Q: What does r2SCAN give for V2Rh9Zn in P4/mmm?
A: The real part ε1 of the complex permittivity for 633 nm light is -25 and the dielectric loss factor ε″ at 633 nm wavelength is 58.

Task: estimate the r2SCAN result for SrZnAl in Cmce.
Answer: main component Vzz of the EFG tensor at Sr -1.23 ×10²¹ V/m², strontium electric field gradient (EFG) asymmetry parameter 0.86, absolute value of the nuclear quadrupole coupling constant of strontium 9.08 MHz, maximum strontium nuclear quadrupole resonance (NQR) frequency 1.42 MHz, main component Vzz of the EFG tensor at Zn 9.00 ×10²¹ V/m² and zinc electric field gradient (EFG) asymmetry parameter 0.10

Task: estimate the r²SCAN+rVV10 result for Zr2Te3 in R-3.
Answer: Zr 4d orbital occupancy per atom 3.1, barycentre of the filled part of the Zr 4d band referenced to the Fermi energy -2.83 eV, Te 5s orbital occupancy per atom 1.7, barycentre of the filled part of the Te 5s band referenced to the Fermi energy -11.90 eV, Te 5p orbital occupancy per atom 4.4 and barycentre of the filled part of the Te 5p band referenced to the Fermi energy -3.56 eV

Q: What does r2SCAN give for Cu2NiSbS4 in I-42m?
A: The total magnetic moment per atom is 0.00 μ_B/atom.

Task: estimate the r2SCAN result for Y2AlSi2 in Immm.
Answer: ε2 at 3 eV excluding the intraband (Drude) term 15 and ε2 at 5 eV excluding the intraband (Drude) term 9.3

Q: What does r2SCAN give for Pd3Bi2Sb in Cmcm?
A: The ⟨V_Bader⟩(Pd) is 19.3 Å^3, the ⟨V_Bader⟩(Bi) is 25.3 Å^3 and the ⟨V_Bader⟩(Sb) is 23.1 Å^3.

Q: What does r2SCAN give for La2Rh3ZnSn4 in P-4m2?
A: The La 5d partial density of states at the Fermi level per eV per La atom is 0.76, the La 4f partial density of states at the Fermi level per eV per La atom is 0.093, the Rh 4d partial density of states at the Fermi level per eV per Rh atom is 0.59, the Zn 3d partial density of states at the Fermi level per eV per Zn atom is 0.013, the Sn 5s partial density of states at the Fermi level per eV per Sn atom is 0.035 and the Sn 5p partial density of states at the Fermi level per eV per Sn atom is 0.44.

Task: estimate the r2SCAN result for Pr2PuN4 in Pbam (remark: 4f levels left out).
Answer: computed bandgap 0.71 eV